DFT results

B$_{4}$SbAs$_{3}$ (#215) by HSE06 (remark: doubtful: it includes the strain energy of another functional's geometry) → energy of mixing from BAs and BSb in the F-43m structure 55.53 meV/atom